Simulation summary

TASK on r²SCAN+rVV10 geometries run on wurtzite Al0.67Sc0.33N(0001) sandwiched between short-circuited Ru(0001) electrodes, 8 cation planes thick, ordered alloy with zigzag chains of the rarer cation, hcp Ru strained to fit the film, abrupt single-domain model, with 2/3 N added for each outermost cation at its top interface (remark: not checked against measurements; such voltages were far off in lab checks, mostly with the wrong sign) finished: built-in voltage (top electron barrier minus bottom, at zero displacement field) = 0.82 V
r²SCAN+rVV10 run on ferroelectric Pca2_1 ZrO2(001) film sandwiched between Mo(110) electrodes under short-circuit conditions, 8 cation planes thick, bcc Mo strained to fit the film, abrupt single-domain model, polarization counted from cubic fluorite, with 1/2 F added for each outermost cation at its top interface (remark: not checked against measurements; such voltages were far off in lab checks, mostly with the wrong sign) finished: built-in voltage (top electron barrier minus bottom, at zero displacement field) = 0.08 V
TASK on r²SCAN+rVV10 geometries run on zero-bias junction of FE HfO2(001) (Pca2_1) with Ti-terminated TiN(111) on both sides, 8 cation planes thick, rock-salt TiN strained to fit the film, abrupt single-domain model, polarization counted from cubic fluorite, with 1/2 F added for each outermost cation at its top interface (remark: not checked against measurements; such voltages were far off in lab checks, mostly with the wrong sign) finished: built-in voltage (top electron barrier minus bottom, at zero displacement field) = -0.15 V
LDA on r²SCAN+rVV10 geometries run on wurtzite-phase Al0.67Sc0.33N (0001) layer between two grounded Ti-terminated TiN (111) contacts, 8 cation planes thick, ordered alloy with zigzag chains of the rarer cation, rock-salt TiN strained to fit the film, single domain, with In in place of all the outermost cations at its top interface (remark: not checked against measurements; the electrode is strained by up to 5.6%; an interface reacted; such voltages were far off in lab checks, mostly with the wrong sign) finished: built-in voltage (top electron barrier minus bottom, at zero displacement field) = 0.36 V
r²SCAN+rVV10 run on a shorted capacitor of polar (Pca21) Hf0.5Zr0.5O2 (111) between Ru(0001) electrodes, 6 cation planes thick, ordered alloy, hcp Ru strained to fit the film, abrupt single-domain model, polarization counted from cubic fluorite, with Ta in place of the metal of the electrode's first plane at its top interface (remark: not checked against measurements; an electrode reconstructed; such voltages were far off in lab checks, mostly with the wrong sign) finished: built-in voltage (top electron barrier minus bottom, at zero displacement field) = -0.62 V
r²SCAN+rVV10 run on (001)-oriented polar orthorhombic Hf0.5Zr0.5O2 film (space group Pca2_1) between two short-circuited RuAl(110) electrodes, 8 cation planes thick, ordered alloy, CsCl-type RuAl strained to fit the film, abrupt single-domain model, polarization counted from cubic fluorite, with 1/2 H added for each outermost cation at its top interface (remark: not checked against measurements; such voltages were far off in lab checks, mostly with the wrong sign) finished: built-in voltage (top electron barrier minus bottom, at zero displacement field) = 0.02 V
TASK on r²SCAN+rVV10 geometries run on ferroelectric Pca2_1 ZrO2(001) film sandwiched between W(110) electrodes under short-circuit conditions, 8 cation planes thick, bcc W strained to fit the film, abrupt single-domain model, polarization counted from cubic fluorite, with 1/2 N added for each outermost cation at its top interface (remark: not checked against measurements; such voltages were far off in lab checks, mostly with the wrong sign) finished: built-in voltage (top electron barrier minus bottom, at zero displacement field) = -0.23 V